At the PBEsol level, the band of the torsion of OH bonded to Si (2 modes per cell) at the reacting site before the step Zr-O-H* + HfCl4 → Zr-O-HfCl3* + HCl (earlier: ZrCl4 binds at O-H and loses Cl as HCl, then H2O replaces the grafted group's Cl with OH, releasing HCl (three times)) on hydroxylated (101) face of α-cristobalite SiO2 with 4.9 OH nm⁻² present as single silanols (1.6 nm² cell) (remark: not checked against measurements; rough, from few k-points) shows an in-plane infrared intensity I_x + I_y per cell of 230 km/mol.
According to PBEsol, the band of the antisymmetric deformation of CH3 bonded to C (2 modes per cell) at the reacting site after the step Si-H* + Ru(EtCp)(dmpd) → Si-Ru(EtCp)* + Hdmpd (dmpd = 2,4-dimethylpentadienyl) on Si(100)-(2×1), with one H on each dimer atom (1.2 nm² cell) (remark: not checked against measurements; the product may have lower forms; rough, from few k-points) has an in-plane infrared intensity I_x + I_y per cell of 18 km/mol.